Calculated properties

A (100) slab of CaTiN₂ in Pmmn (outermost layer CaTiN₂, subsurface CaTiN₂) was studied in DFT (r2SCAN), where its calculated energy gap at the surface equals 1.09 eV.

A (101̄2) slab of Ca₃SeS₂ in P3̄m1 (outermost layer Ca₃SeS₂, subsurface Ca₃SeS₂) was studied in DFT (r2SCAN), where its calculated energy gap at the surface equals 2.56 eV.

A (001) slab of K₃BP₂ in C2/c (outermost layer K, subsurface P) was studied in r2SCAN+rVV10, where its calculated energy gap at the surface equals 1.60 eV.

Within r2SCAN+U, a (101̄0) slab of Zn₂Ni₃O₈ in P6₃mc (outermost layer a half-occupied layer of O, subsurface O) is found to have a calculated energy gap at the surface of 0.00 eV.

A (110) slab of monoclinic CoGeO₃ (outermost layer O, subsurface Co) was studied in r2SCAN+U, where its calculated energy gap at the surface equals 2.15 eV.

A (010) slab of InGa₂As₃ in Cc (outermost layer InGaAs, subsurface As) was studied in r2SCAN+rVV10, where its calculated energy gap at the surface equals 0.64 eV.

A (210) slab of LiSbF₄ in P2₁3 (outermost layer F (out of SbF₂), subsurface Sb, F, SbF (out of SbF₂) and Li) was studied in DFT (r2SCAN), where its calculated energy gap at the surface equals 4.93 eV.

A (100) slab of Ba₂NiWO₆ in Fm3̄m (outermost layer a half-occupied layer of Ba, subsurface O) was studied in r2SCAN+U, where its calculated energy gap at the surface equals 2.79 eV.

Within r2SCAN+rVV10, a (110) slab of chalcopyrite In₀.₅Ga₀.₅Sb (outermost layer Sb, subsurface InGa) is found to have a calculated energy gap at the surface of 0.28 eV.

A (210) slab of rock-salt BaSe (outermost layer a half-occupied layer of BaSe, subsurface BaSe) was studied in r2SCAN+rVV10, where its calculated energy gap at the surface equals 1.94 eV.

Within r2SCAN+rVV10, a (110) slab of ordered Hg₀.₂₅Zn₀.₇₅Te in Pmn2₁ (outermost layer ZnTe, subsurface Te) is found to have a calculated energy gap at the surface of 1.18 eV.

A (0001) slab of trigonal Ge₄Sb₂Te₇ (outermost layer Te, subsurface Sb) was studied in r2SCAN+rVV10, where its calculated energy gap at the surface equals 0.27 eV.

A (110) slab of HfSiO₄ in I4₁/amd (outermost layer 2 O, subsurface HfSi) was studied in DFT (r2SCAN), where its calculated energy gap at the surface equals 5.24 eV.

The (010) surface of C8H24F6N7NiP in P-1 (ending in 2 H over H and C3H) was studied in r2SCAN+rVV10, where its calculated energy gap at the surface equals 2.60 eV.

Within r2SCAN+U+rVV10, a (101̄3) slab of CdI2-type VI₂ (outermost layer I, subsurface I, V and I) is found to have a calculated energy gap at the surface of 2.37 eV.

The (40-1) surface of Nd2Ta2O7Cl2 in C2/m (ending in Cl over O) was studied in DFT (r2SCAN) (remark: 4f levels left out), where its calculated energy gap at the surface equals 3.48 eV.